Calculated properties

4-atom iron cluster supported on monolayer PtSe₂ in the 1T phase, lowest-energy geometry found, no chemical reaction with the support by r²SCAN+rVV10 (remark: this method missed its lab check; rests on an intact structure that is metastable against reacting with the surface) => Eb = [n E_adatom/slab − E_cluster/slab − (n − 1) E_slab]/n 0.69 eV, E_detach (one atom to an isolated adatom) 1.27 eV, E/atom above the bulk metal 2.01 eV, per-atom atomisation energy of the adsorbed cluster into gas-phase atoms, leaving the clean slab 2.87 eV
monoclinic ZrO₂, Al dopant on a Zr site complexed with a H interstitial (Al_{Zr}–Hᵢ), charge +1, spin 1/2, about C1 symmetry, nucleus: O with 4 Zr at 2.15 to 2.33 Å, 2.54 Å from the atom with the most spin by HSE06 hybrid DFT (remark: a lower, rearranged state exists) => site-projected net spin of p character (PAW sphere) 0.020 electrons
Ru(101̄5) surface reaction Ru(cymene)(chd)* → Ru(cyclo[C(CH(CH₂)(CH₃))CHCHC(CH₃)CHCH])(chd)* + H* in the presence of 5.9 NH per nm², 1.69 nm² cell, chd: 1,3-cyclohexadiene, cymene: p-cymene by harmonic transition-state theory on optB88-vdW//rev-vdW-DF2 (remark: the same calculation in rev-vdW-DF2 missed its lab check on clean surfaces' barriers; the layer rearranges into a higher form than its reference, and a lower one may exist; an adsorbate's ring lies on the surface, and has nearly left its metal; an adsorbed state may be short-lived; the search may have missed a lower arrangement of the layer; a lower path, on which other bonds change too, may exist; may be too fast, as any rise to the separated fragments isn't counted) => base-10 logarithm of the forward reaction rate constant in s⁻¹ at 200 °C 2.3, base-10 logarithm of the forward reaction rate constant in s⁻¹ at 300 °C 4.1, base-10 logarithm of the forward reaction rate constant in s⁻¹ at 400 °C 5.3
one Mn adatom on strained Al(111) (εxx = εyy = +1.5%) by DFT (PBEsol) (remark: the same calculation in r2SCAN+rVV10 missed its lab check on metal adatoms) => adatom binding energy relative to the free atom (negative = bound) -2.572 eV
t-HfO₂ (112) slab in vacuum (P42/nmc, 8 cation layers), indexed to lattice parameters 3.6, 3.6 and 5.2 Å, peroxo groups on both faces, from 1 added O per 36 Å² cell on each by r²SCAN+rVV10 (remark: not checked against measurements) => layer-averaged cation Bader charge (cation layer 1 from the surface, mean of top and bottom) 2.61 e, layer-averaged cation Bader charge (cation layer 2 from the surface, mean of top and bottom) 2.64 e, layer-averaged cation Bader charge (cation layer 3 from the surface, mean of top and bottom) 2.69 e, layer-averaged cation Bader charge (cation layer 4 from the surface, mean of top and bottom) 2.67 e
the reaction Co(CO)4* → Co(CO)3* + CO* on Co/Si-terminated CoSi(100) precovered with 6.8 Cl per nm², 1.17 nm² cell by r²SCAN+rVV10//rev-vdW-DF2 (remark: the same calculation in rev-vdW-DF2 missed its lab check on clean surfaces' barriers; the surface itself rearranges; the layer rearranges into a higher form than its reference, and a lower one may exist; the slab's lower magnetic state isn't used; the clean surface's value is doubtful) => transition-state energy relative to that on the clean surface, both referenced to the gas phase 0.95 eV
MgO, Pd dopant on a Mg site (Pd_{Mg}), μ_tot(q = 0) = 2 μB, μ_tot(q = -1) = 1 μB by DD-r²SCAN (remark: such barriers missed their lab check, and real ones can be far lower) => electron capture barrier from Marcus theory (initial charge state 0) 0.51 eV
reaction MoHCp2Cl* → MoCp2Cl* + H* on Mo(110) by optB88-vdW//rev-vdW-DF2 (remark: the same calculation in rev-vdW-DF2 missed its lab check; an adsorbate's ring lies on the surface, and has nearly left its metal) => Ea from the adsorbed reactant 0.24 eV
zinc-blende GaP (F-43m), Cd on Ga's site next to O on P's site, charge -1, spin 1/2, about C3v symmetry, nucleus: P with 4 Ga at 2.36 to 2.40 Å, 2.4 Å from the atom with the most spin, mean of 6 alike by HSE06 hybrid DFT (remark: this charge is never the stable one; probably depends on the cell's size) => spin-up minus spin-down electron count in the atom's Voronoi cell 0.024 electrons, net s-electron spin within the atom's projector augmented-wave sphere 0.003 electrons, site-projected net spin of p character (PAW sphere) 0.005 electrons, atomic d spin population ρd (PAW sphere) 0.002 electrons
C (Fd3̄m, No. 227), Hf at a substitutional site (Hf_{C}), most favourable atomic arrangement for each defect charge by HSE06 hybrid DFT => Fermi level above EV at which the stable charge state changes between 0 and -1, for a hydrostatic volume change of -1.5% 5.053 eV, Fermi level above EV at which the stable charge state changes between 0 and -1, for a hydrostatic volume change of +1.5% 4.990 eV, Ev-referenced 0/-1 charge-state transition energy at -2% biaxial strain in the (001) plane, most favourable orientation 4.742 eV, Ev-referenced 0/-1 charge-state transition energy at +2% biaxial strain in the (001) plane, most favourable orientation 4.527 eV, ε(0/-1) − E_VBM for the lowest-energy orientation under [110] uniaxial stress at -1% strain 5.047 eV, ε(0/-1) − E_VBM for the lowest-energy orientation under [110] uniaxial stress at +1% strain 5.019 eV
an extra Ti atom in organosilicate glass (SiCOH) with CH2 as a quarter of its bridges, charge 0, mean over cells' lowest sites by r2SCAN meta-GGA (remark: the glass is a bond-switching model) => net Bader charge of Ti 1.42 e, total spin moment M_tot 2 μB
tetragonal P4mm BaTiO₃ (001) grown on a SrO-terminated SrRuO₃(001) bottom electrode and capped with an Al(001) top electrode, in short circuit, 17 cation planes thick, ending in TiO2, cubic perovskite SrRuO3 and fcc Al strained to fit the film, abrupt single-domain model, polarized away from the top interface, reached by spontaneous reversal from the opposite polarity, planes counted from the interface that the polarization points away from by r²SCAN+rVV10 (remark: not checked against measurements; an electrode reconstructed) => DOS(EF) of cation plane 13 0.010 per eV per cation, DOS(EF) of cation plane 14 0.00011 per eV per cation, DOS(EF) of cation plane 15 0.0057 per eV per cation, DOS(EF) of cation plane 16 0.0014 per eV per cation, DOS(EF) of cation plane 17 0.072 per eV per cation